First-principles data

compound & space group & case & functional & remark & result \\
\hline
titanium disilicide & Fddd & randomly distributed Sn_Si substitutional defects, Si-site fraction 4%, overall site fraction 2.9/100, no phonons, direction-averaged & LDA + Kubo-Greenwood on PBEsol geometries & the extrapolation to zero broadening is over 20% unsure; may be somewhat high, as the method gives the perfect crystal a resistivity too & ρ$_{res}$ 7.3 μΩ-cm; concentration-normalised residual resistivity of the defects 2.6 μΩ cm per % of sites \\
aluminum & Fm$\bar{3}$m & randomly distributed Ti_Al substitutional defects, c = 5.8/100 per lattice site, no phonons, direction-averaged & PBEsol + Kubo-Greenwood & - & ρ$_{res}$ 32.6 μΩ-cm; concentration-normalised residual resistivity of the defects 5.7 μΩ cm per % of sites \\
amorphous phase of Ru$_{60}$Mo$_{15}$N$_{25}$ & - & quenched from the melt, no thermal motion & LDA + Kubo-Greenwood on PBEsol geometries & the same calculation in r2SCAN missed its lab check on glasses; a learned potential made the glass & electrical resistivity in the T → 0 limit 131 μΩ-cm \\
copper dialuminide & I4/mcm & randomly distributed Ir_Cu substitutional defects, Cu-site fraction 9%, overall site fraction 2.9/100, no phonons, direction-averaged & LDA + Kubo-Greenwood on PBEsol geometries & - & ρ$_{res}$ 11.5 μΩ-cm; concentration-normalised residual resistivity of the defects 4.0 μΩ cm per % of sites \\
copper & Fm$\bar{3}$m & randomly distributed Ni_Cu substitutional defects, c = 25.0/100 per lattice site, no phonons, direction-averaged & LDA + Kubo-Greenwood on PBEsol geometries & - & ρ$_{res}$ 14.3 μΩ-cm; concentration-normalised residual resistivity of the defects 0.57 μΩ cm per % of sites \\
cobalt disilicide & Fm$\bar{3}$m & randomly distributed Pd_Co substitutional defects, Co-site fraction 36%, overall site fraction 12.1/100, no phonons, direction-averaged & r2SCAN + Kubo-Greenwood on PBEsol geometries & the extrapolation to zero broadening is over 20% unsure & ρ$_{res}$ 13.4 μΩ-cm; concentration-normalised residual resistivity of the defects 1.1 μΩ cm per % of sites \\
hafnium nitride & Fm$\bar{3}$m & randomly distributed W_Hf substitutional defects, Hf-site fraction 24%, overall site fraction 12.0/100, no phonons, direction-averaged & r2SCAN + Kubo-Greenwood on PBEsol geometries & - & ρ$_{res}$ 169 μΩ-cm; concentration-normalised residual resistivity of the defects 14 μΩ cm per % of sites \\
Ru2Al3 & I4/mmm & antisite disorder, long-range order parameter 0.50, where 1 is ordered and 0 random, begun with parallel moments, atoms at rest, averaged over directions, two spin channels in parallel & LDA + Kubo-Greenwood on PBEsol geometries & not checked against measurements; spin mixing could raise it; a cell changed shape, which a film might not allow; relaxed without spin & ρ$_{res}$ 236 μΩ-cm \\
ruthenium & P6$_3$/mmc & randomly distributed Ag_Ru substitutional defects, c = 12.0/100 per lattice site, no phonons, direction-averaged & LDA + Kubo-Greenwood on PBEsol geometries & - & ρ$_{res}$ 48.2 μΩ-cm; concentration-normalised residual resistivity of the defects 4.0 μΩ cm per % of sites \\
molybdenum & Im$\bar{3}$m & randomly distributed S_Mo substitutional defects, c = 12.0/100 per lattice site, no phonons, direction-averaged & r2SCAN + Kubo-Greenwood on PBEsol geometries & - & ρ$_{res}$ 86.0 μΩ-cm; concentration-normalised residual resistivity of the defects 7.2 μΩ cm per % of sites \\
tantalum & Im$\bar{3}$m & randomly distributed Sn_Ta substitutional defects, c = 3.0/100 per lattice site, no phonons, direction-averaged & LDA + Kubo-Greenwood on PBEsol geometries & - & ρ$_{res}$ 19.7 μΩ-cm; concentration-normalised residual resistivity of the defects 6.6 μΩ cm per % of sites \\
cobalt & P6$_3$/mmc & N atoms randomly occupying interstitial sites, c = 12.0/100 per lattice site, FM starting guess, static ions, averaged over current directions, 1/ρ = 1/ρ_↑ + 1/ρ_↓ & r2SCAN + Kubo-Greenwood on PBEsol geometries & not checked against measurements; spin mixing could raise it; functionals differ widely on it; this functional tends to overestimate metals' moments & ρ$_{res}$ 98.6 μΩ-cm; concentration-normalised residual resistivity of the defects 8.2 μΩ cm per % of sites \\